Task: estimate the HSE result for the (001) surface of GeSi5 in P21/m (9.5 Å film, hydrogen-capped).
Answer: calculated VBM–CBM gap 1.66 eV

Q: What does GGA-PBEsol give for a substitutional Zn impurity at the Al site (next to 11 Al and 1 Ge) in tetragonal Al8 Ge1 in I4/mmm (1 in 24) (remark: doubtful)?
A: The energy of substitution is 0.06 eV.

Task: estimate the r²SCAN result for a substitutional Sb impurity at the S site (site 1 of 2) in a sheet of I2 S2 Ti1 (1 in 12).
Answer: lattice parameter a 7.173 Å, lattice parameter b 11.92 Å, height difference Δz between the highest and lowest atoms 4.391 Å, average distance from the dopant atom to the nearest neighboring atom 2.373 Å and relative change in area per atom -0.020 %

Q: What does HSEsol give for a substitutional Ti impurity at the Al site in G-phase MnAl₁₂ (1 in 24)?
A: The DOS near E_F (about ±0.4 eV) is 0.296 states/eV per atom.

Task: estimate the r²SCAN+SOC result for a (101̄1) slab of rhombohedral Ag2 Ba1 Ga2 Mg2 in R3̄m (3.9 Å film).
Answer: DOS near E_F (about ±0.2 eV) 0.541 states/eV per atom

Q: What does rVV10 give for monoclinic Mo3 S10 Ta2 in Cm?
A: The bulk elastic modulus is 56 GPa.

Q: What does GGA-PBEsol give for a neutral S vacancy defect (site 2 of 3) in a sheet of Re1 S4 Zr1 (36-atom cell) (remark: doubtful)?
A: The work function Φ is 5.58 eV.

Q: What does PBEsol+SOC give for a (001) slab of orthorhombic Cr2 Pt8 V1 in Immm (5.8 Å film) (remark: doubtful: it includes the strain energy of another functional's geometry)?
A: The surface energy σ is 2.28 J/m^2.

Task: estimate the r²SCAN result for a substitutional Cl impurity at the O site in pyrite-type plumbic oxide (1 in 16).
Answer: calculated energy gap between occupied and unoccupied states 0.000 eV

Task: estimate the r²SCAN result for As substituting for P (3-fold site) in Mg3Cu2Zn2P4 in P-3m1 (1 in 12).
Answer: lattice parameter a 3.932 Å, c 13.42 Å, mean dopant–neighbour distance over the 3 closest atoms 2.358 Å and change in cell volume per atom 0.424 %

Task: estimate the r²SCAN result for a neutral Fe-on-Pt antisite defect (site 4 of 4) in tetragonal Fe1 Pt9 Zr2 in P4/mmm (24-atom cell) (remark: not the ground state).
Answer: DOS near E_F (about ±0.4 eV) 0.387 states/eV per atom, spin polarization near the Fermi level -33.12 %, net magnetic moment of the simulation cell (spin only) 12.79 Bohr magnetons and largest atomic spin magnetic moment 3.583 Bohr magnetons

Q: What does MS-B86bl give for orthorhombic Fe1 Ru2 Sn3 in Imma?
A: The net magnetic moment μ is 0.52 μ_B/atom.

Task: estimate the PBEsol+DMFT result for cubic niobium(II) oxide in Pm3̄m.
Answer: max. long-lived d moment (PM state) 0.113 Bohr magnetons and maximum equal-time d-shell moment 1.579 Bohr magnetons

Task: estimate the GGA-PBEsol result for a substitutional Cs impurity at the K site in cubic F6 K2 Li1 Ni1 in Fm3̄m (1 in 6).
Answer: mean dopant–neighbour distance over the 12 closest atoms 2.951 Å and change in cell volume per atom 5.841 %

Task: estimate the HSE result for a (100) slab of monoclinic ordered YSc₁.₅Ga₀.₅N₃ in C2/m (6.9 Å film).
Answer: calculated VBM–CBM gap 1.76 eV

Q: What does HSE give for a substitutional Cu impurity at the Co site in cubic B6 Co4 O13 in I4̄3m (1 in 8) (remark: not the ground state)?
A: The calculated largest eigenvalue gap in the neighborhood of the Fermi level is 2.664 eV, the calculated energy gap between occupied and unoccupied states is 1.839 eV, the net magnetic moment of the simulation cell (spin only) is 22 Bohr magnetons and the largest atomic spin magnetic moment is 2.626 Bohr magnetons.

Task: estimate the r²SCAN result for the (110) surface of TaMnCo2 in Fm-3m (4.2 Å film).
Answer: DOS near E_F (about ±0.2 eV) 0.865 states/eV per atom, spin polarization near the Fermi level -22.47 % and largest atomic spin magnetic moment 3.840 Bohr magnetons

Task: estimate the rev-vdW-DF2 result for monoclinic In1 Sb1 Sn2 Te5 in P2₁ (remark: doubtful).
Answer: m_e* 0.37 m0

Q: What does GGA-PBEsol give for Ti3Cu4Al2 in P-3m1?
A: The net magnetic moment μ is 0.13 μ_B/atom.

Q: What does HSEsol give for tetragonal Ge1 Sc1 Te1 in P4/nmm?
A: The calculated VBM–CBM gap is 0.00 eV.

Task: estimate the r²SCAN result for a substitutional Cl impurity at the B site in trigonal B1 Pt2 Sr1 in P3₂12 (1 in 9).
Answer: DOS near E_F (about ±0.4 eV) 0.300 states/eV per atom

Task: estimate the r²SCAN result for a (001) slab of orthorhombic Al6 Co1 Ga2 in Immm (12.5 Å film).
Answer: DOS near E_F (about ±0.2 eV) 0.379 states/eV per atom

Task: estimate the HSE06+D3 result for monoclinic Bi1 In1 Te3 in P2₁/m.
Answer: calculated VBM–CBM gap 0.85 eV

Task: estimate the r²SCAN+SOC result for a (101̄0) slab of hexagonal Sc6 Te2 Zn1 in P6̄2m (20.0 Å film).
Answer: DOS near E_F (about ±0.2 eV) 1.076 states/eV per atom